First-principles data

crystal; space group; system; theory; remark; net spin moment [μB/atom]
Co3U; R-3m; +4.5% biaxial (0001) strain at constant perpendicular cell length; DFT-LDA; -; 0.00
Pd3Cu3V2; Fmmm; -; HSE; -; 0.69
Ni4Se; I-42m; with the lattice vectors of Pd4Se; GGA-PBEsol; -; 0.31
FeLiCsS2; Cmme; 120° spin-spiral state; HSE; -; 0.00
PtSmGe; Cmcm; -; HISS; -; 0.00
BiMnLi; P4/nmm; -; TASK; -; 0.00
Pt12Cr; Im-3; -; HSE; not the ground state; 0.16
MnUBa2S6; Fm-3m; uniaxial strain ε = +1% along [110]; r²SCAN; -; 0.50
TiTaO4; I-4m2; -0.8% biaxial strain in the (001) plane; r²SCAN; -; 0.14
CoIr2Ge4; C2/m; -; r²SCAN; -; 0.08
FePt3Pd12; P4/mmm; at 10 GPa; GGA-PBEsol; -; 0.33
ScRh2CoB; P4/mmm; -; r²SCAN; -; 0.20
TiCrIrZn; F-43m; spins tetrahedral; AM05; -; 0.00
NiOF3; C2/m; -0.8% uniaxial strain along [010]; HSE; doubtful: the run may have ended in a false, metastable or unconverged electronic or spin state; 0.40
Ag3Ti2; Cmcm; -; r²SCAN; -; 0.46
Cu2Ni9Fe; P4/mmm; -; WC; -; 0.61
TiSc4Te3; Pm-3m; -; HSE; doubtful; 0.38
gamma-MnS; -; collinear uudd ordering; HSE12s; -; 0.00
ScCeSi; I4/mmm; -; GGA-PBEsol; -; 0.35
Cu3CeB; Pm-3m; with the lattice vectors of CeRh3B; DFT-LDA; doubtful; 0.20
gamma′-Co4N; -; uniaxial strain ε = +1% along [001]; GGA-PBEsol; -; 1.23
NiO; Fm-3m; +1.6% biaxial (001) strain at constant perpendicular cell length; r²SCAN; not the ground state; 1.00
AuNi6Ir; P4/mmm; with the lattice vectors of IrNi6Cu; HSE12; -; 0.83
VCo; Pm-3m; +3% uniaxial strain along [111]; DFT-LDA; -; 0.84